Calculated properties

1. single oxygen vacancy flanked by 2 N that substitute for 2 O, near the interface of amorphous Al$_{2}$O$_{3}$ on amorphous SiO$_{2}$, 1.2 Å from interface 1 on the amorphous Al$_{2}$O$_{3}$ side: DFT-r2SCAN (remark: one site in one model; one charge is only metastable; the glass itself may hold the carrier; includes a wider rearrangement of the stack; the same calculation in HSE06 missed its lab check) (+2/+1) charge transition level above the a-Al$_{2}$O$_{3}$ VBM -0.97 eV